Computed values

PBE gives LiBaPrTe3 (Cmcm) a density of 5.35 g/cc and an energy relative to the most stable decomposition products of -13 meV atom⁻¹.
r2SCAN+U+rVV10 predicts that tetragonal CrRbCl3 (No. 127) has a density of 3.26 g/cc.
r²SCAN gives hexagonal CoMn6Ge6 (No. 191) a density of 7.51 g/cc, an energy relative to the most stable decomposition products of 145 meV atom⁻¹, an E_coh of 3.67 eV per atom and a DOS at the Fermi level of 0.47 per eV per atom.
r²SCAN gives hexagonal Co3Th2Li (No. 194) a density of 10.48 g/cc, an energy relative to the most stable decomposition products of 202 meV atom⁻¹, an E_coh of 4.52 eV per atom and a DOS at the Fermi level of 0.84 per eV per atom.
r2SCAN+rVV10 predicts that rhombohedral GdCsSe2 (No. 166) has a density of 5.70 g/cc and an E_coh of 4.63 eV per atom.
r²SCAN predicts that HoZrN2 (R-3m) has a density of 9.08 g/cc, an energy relative to the most stable decomposition products of -9 meV atom⁻¹ and a DOS at the Fermi level of 0.23 per eV per atom.
r2SCAN+rVV10 predicts that monoclinic CoCaSi2O6 (No. 15) has a density of 3.81 g/cc, an energy relative to the most stable decomposition products of 3 meV atom⁻¹ and an E_coh of 6.21 eV per atom.
r2SCAN+rVV10 predicts that Na2AuSb (Cmcm) has a density of 6.03 g/cc, an energy relative to the most stable decomposition products of -45 meV atom⁻¹ and an E_coh of 2.73 eV per atom.
PBE predicts that tetragonal BiTl3Cl6 (No. 131) has a density of 5.10 g/cc, an energy relative to the most stable decomposition products of -23 meV atom⁻¹ and an E_coh of 2.79 eV per atom.
r2SCAN+rVV10 gives cubic carbon monoxide (No. 198) a density of 1.16 g/cc and an E_coh of 5.63 eV per atom. Measurements on it find a density of 1.028 g/cm³ (α, 21 K).
r²SCAN gives Mn3Cr2O8 (C2/m) a density of 4.87 g/cc, an E_coh of 5.16 eV per atom and a DOS at the Fermi level of 0.345 per eV per atom.
r²SCAN gives Fe5Co7Si8 (P-1) a density of 7.19 g/cc, an energy relative to the most stable decomposition products of 49 meV atom⁻¹, an E_coh of 5.05 eV per atom and a DOS at the Fermi level of 0.20 per eV per atom.